r2SCAN predicts that CuRh4Ti3 [P4/mmm] has an avg. Bader charge (Ti) of 1.51 e, an avg. Bader charge (Rh) of -1.13 e and an avg. Bader charge (Cu) of 0.00 e.

r2SCAN predicts that W2Cr3Ge [R-3m] has an avg. Bader charge (W) of 0.06 e, an avg. Bader charge (Cr) of 0.23 e and an avg. Bader charge (Ge) of -0.80 e.

r²SCAN+rVV10 predicts that C8H2O3Br2 [P-1] has an avg. Bader charge (C) of 0.39 e, an avg. Bader charge (H) of 0.16 e, an avg. Bader charge (O) of -1.17 e and an avg. Bader charge (Br) of 0.01 e.

r2SCAN gives Sn2Cu2ScLa [P-3m1] an avg. Bader charge (La) of 1.46 e, an avg. Bader charge (Sc) of 1.52 e, an avg. Bader charge (Cu) of -0.55 e and an avg. Bader charge (Sn) of -0.95 e.